NiCu4Au3 (space group I4/mmm) was studied in r2SCAN, where its shear modulus of elasticity equals 49.7 GPa, its Young's modulus E equals 136 GPa, its transverse contraction ratio equals 0.36, its ρ_calc equals 13.7 g/cm3, its hydrostatic bulk modulus equals 166 GPa and its universal anisotropy equals 0.95. Within r2SCAN, Zr3NiRhPtAl3 (space group No. 174) is found to have a shear modulus of elasticity of 60.0 GPa, a Young's modulus E of 160 GPa, a transverse contraction ratio of 0.33, a ρ_calc of 7.76 g/cm3, a hydrostatic bulk modulus of 158 GPa and a universal anisotropy of 2.2. Pt7GaGe2 (space group No. 139) was studied in r2SCAN, where its shear modulus of elasticity equals 54.9 GPa, its Young's modulus E equals 152 GPa, its transverse contraction ratio equals 0.38, its ρ_calc equals 16.5 g/cm3, its hydrostatic bulk modulus equals 212 GPa and its universal anisotropy equals 0.76. Within r2SCAN, UNi5 (space group F-43m) is found to have a shear modulus of elasticity of 80.4 GPa, a Young's modulus E of 211 GPa, a transverse contraction ratio of 0.31, a ρ_calc of 11.7 g/cm3, a hydrostatic bulk modulus of 189 GPa and a universal anisotropy of 0.11. Experimentally, it has a density of 11.31 g/cm³ (face-centered cubic). Within r2SCAN, HfPd9In2 (space group P4/mmm) is found to have a shear modulus of elasticity of 57.2 GPa, a Young's modulus E of 154 GPa, a transverse contraction ratio of 0.35, a ρ_calc of 11.9 g/cm3, a hydrostatic bulk modulus of 168 GPa and a universal anisotropy of 1.2. Ni2PtIn (space group No. 123) was studied in r2SCAN, where its shear modulus of elasticity equals 76.4 GPa, its Young's modulus E equals 201 GPa, its transverse contraction ratio equals 0.32, its ρ_calc equals 12.7 g/cm3, its hydrostatic bulk modulus equals 183 GPa and its universal anisotropy equals 0.73. Within r2SCAN, Hf3GaC (space group No. 63) is found to have a shear modulus of elasticity of 111 GPa, a Young's modulus E of 269 GPa, a transverse contraction ratio of 0.21, a ρ_calc of 12.1 g/cm3, a hydrostatic bulk modulus of 156 GPa and a universal anisotropy of 0.20. Within r2SCAN, Li2ZnSnS4 (space group Pc) is found to have a shear modulus of elasticity of 20.0 GPa, a Young's modulus E of 51.8 GPa, a transverse contraction ratio of 0.29, a ρ_calc of 3.16 g/cm3, a hydrostatic bulk modulus of 41.8 GPa and a universal anisotropy of 0.19. When Li2ZnSnS4 (phase not stated) is measured, the density is 3.173 g/cm³ (calculated from X-ray cell). Within r2SCAN, Y2Ni2Cu (space group C2/c) is found to have a shear modulus of elasticity of 23.3 GPa, a Young's modulus E of 64.6 GPa, a transverse contraction ratio of 0.39, a ρ_calc of 6.70 g/cm3, a hydrostatic bulk modulus of 93.3 GPa and a universal anisotropy of 0.94. Within r²SCAN+rVV10, Cs2HgSiTe4 (space group No. 121) is found to have a shear modulus of elasticity of 9.4 GPa, a Young's modulus E of 24.4 GPa, a transverse contraction ratio of 0.29, a ρ_calc of 5.56 g/cm3, a hydrostatic bulk modulus of 19.3 GPa and a universal anisotropy of 1.0. YPdPt4 (space group No. 216) was studied in r2SCAN, where its shear modulus of elasticity equals 80.3 GPa, its Young's modulus E equals 212 GPa, its transverse contraction ratio equals 0.32, its ρ_calc equals 15.5 g/cm3, its hydrostatic bulk modulus equals 195 GPa and its universal anisotropy equals 0.14. Within r2SCAN, ZrOsSi (space group No. 62) is found to have a shear modulus of elasticity of 110 GPa, a Young's modulus E of 281 GPa, a transverse contraction ratio of 0.28, a ρ_calc of 10.6 g/cm3, a hydrostatic bulk modulus of 213 GPa and a universal anisotropy of 0.31. Within r2SCAN, Sr3Lu4O9 (space group No. 146) is found to have a shear modulus of elasticity of 57.4 GPa, a Young's modulus E of 150 GPa, a transverse contraction ratio of 0.30, a ρ_calc of 7.50 g/cm3, a hydrostatic bulk modulus of 127 GPa and a universal anisotropy of 0.44. Pr5Ni6In11 (space group No. 65) was studied in r2SCAN, where its shear modulus of elasticity equals 43.3 GPa, its Young's modulus E equals 111 GPa, its transverse contraction ratio equals 0.28, its ρ_calc equals 8.14 g/cm3, its hydrostatic bulk modulus equals 83.2 GPa and its universal anisotropy equals 0.04. MgCrB4 (space group No. 55) was studied in r2SCAN, where its shear modulus of elasticity equals 152 GPa, its Young's modulus E equals 356 GPa, its transverse contraction ratio equals 0.17, its ρ_calc equals 3.67 g/cm3, its hydrostatic bulk modulus equals 175 GPa and its universal anisotropy equals 0.28. Within r2SCAN, Ca3MgPd4 (space group P4/mmm) is found to have a shear modulus of elasticity of 24.8 GPa, a Young's modulus E of 66.3 GPa, a transverse contraction ratio of 0.34, a ρ_calc of 5.91 g/cm3, a hydrostatic bulk modulus of 67.1 GPa and a universal anisotropy of 0.50. Within r2SCAN, Zn2NI (space group No. 62) is found to have a shear modulus of elasticity of 24.7 GPa, a Young's modulus E of 65.5 GPa, a transverse contraction ratio of 0.33, a ρ_calc of 5.69 g/cm3, a hydrostatic bulk modulus of 62.3 GPa and a universal anisotropy of 0.96. YScRh4Ga2 (space group No. 123) was studied in r2SCAN, where its shear modulus of elasticity equals 69.9 GPa, its Young's modulus E equals 184 GPa, its transverse contraction ratio equals 0.31, its ρ_calc equals 9.10 g/cm3, its hydrostatic bulk modulus equals 165 GPa and its universal anisotropy equals 0.02. Within r2SCAN, Zr3Cu4Al2 (space group No. 12) is found to have a shear modulus of elasticity of 53.2 GPa, a Young's modulus E of 140 GPa, a transverse contraction ratio of 0.32, a ρ_calc of 6.53 g/cm3, a hydrostatic bulk modulus of 126 GPa and a universal anisotropy of 0.35. Ba3ScB9O18 (space group No. 176) was studied in r2SCAN, where its shear modulus of elasticity equals 34.7 GPa, its Young's modulus E equals 87.6 GPa, its transverse contraction ratio equals 0.26, its ρ_calc equals 3.83 g/cm3, its hydrostatic bulk modulus equals 53.8 GPa and its universal anisotropy equals 2.0. BaPd2Ga (space group No. 166) was studied in r2SCAN, where its shear modulus of elasticity equals 19.5 GPa, its Young's modulus E equals 52.8 GPa, its transverse contraction ratio equals 0.35, its ρ_calc equals 7.38 g/cm3, its hydrostatic bulk modulus equals 58.5 GPa and its universal anisotropy equals 0.63. Mn2TiS6 (space group C2/m) was studied in r²SCAN+rVV10, where its shear modulus of elasticity equals 21.3 GPa, its Young's modulus E equals 53.9 GPa, its transverse contraction ratio equals 0.26, its ρ_calc equals 3.41 g/cm3, its hydrostatic bulk modulus equals 30.1 GPa and its universal anisotropy equals 9.9. Ni2Zn2Ga (space group No. 12) was studied in r2SCAN, where its shear modulus of elasticity equals 49.7 GPa, its Young's modulus E equals 134 GPa, its transverse contraction ratio equals 0.35, its ρ_calc equals 8.64 g/cm3, its hydrostatic bulk modulus equals 150 GPa and its universal anisotropy equals 7.5. Within r²SCAN+U, NiCr(PO4)2 (space group P21/m) is found to have a shear modulus of elasticity of 58.4 GPa, a Young's modulus E of 131 GPa, a transverse contraction ratio of 0.12, a ρ_calc of 3.79 g/cm3, a hydrostatic bulk modulus of 56.2 GPa and a universal anisotropy of 0.24.